Computed values

[MACE-MPA-0 (machine-learned potential)] ordered CoNiSn₀.₅Si₀.₅ (Pmc2₁, #26), SL with (m, n) = (1, 1): mean atomic volume = 12.3 Å^3/atom